Computed values

## FeMnSr$_{2}$O$_{6}$ (space group No. 187)
r²SCAN+U results
remark: the magnetic order is undecided
net magnetization: 0.70 μB per atom

## Al$_{3}$Ga$_{2}$Ge$_{3}$Te$_{4}$ (space group No. 31)
r²SCAN+rVV10 results
net magnetization: 0.00 μB per atom

## cubic BAs
HSE06+D3 results
net magnetization: 0.00 μB per atom

## Ca$_{2}$CN$_{2}$Cl$_{2}$ (space group No. 12)
r²SCAN results
net magnetization: 0.00 μB per atom

## Pd$_{3}$Ba$_{5}$H$_{2}$ (space group No. 12)
r²SCAN results
net magnetization: 0.00 μB per atom

## Tl$_{3}$SbO$_{3}$ (space group No. 198)
r²SCAN+rVV10 results
net magnetization: 0.00 μB per atom

## PbInO2Cl (space group I4mm)
rev-vdW-DF2 results
net magnetization: 0.00 μB per atom

## Al$_{9}$Fe$_{2}$Ba (space group No. 191)
r²SCAN results
net magnetization: 0.00 μB per atom

## Ca5Pd2Ge (space group Ima2)
r²SCAN results
net magnetization: 0.00 μB per atom

## cubic CaCsCl$_{3}$
r²SCAN results
net magnetization: 0.00 μB per atom

## In$_{5}$U (space group No. 65)
r²SCAN results
net magnetization: 0.00 μB per atom

## Pd$_{2}$AcBaP$_{2}$ (space group No. 4)
r²SCAN results
net magnetization: 0.00 μB per atom

## PbTi2O6 (space group P-31m)
r²SCAN+rVV10 results
net magnetization: 0.00 μB per atom

## GeW$_{6}$Mo$_{12}$Se$_{36}$ (space group No. 164)
r²SCAN+rVV10 results
remark: the magnetic order is undecided
net magnetization: 0.04 μB per atom

## SnInPt$_{2}$ (space group No. 59)
r²SCAN results
net magnetization: 0.00 μB per atom

## RuKAs (space group No. 129)
r²SCAN+rVV10 results
net magnetization: 0.00 μB per atom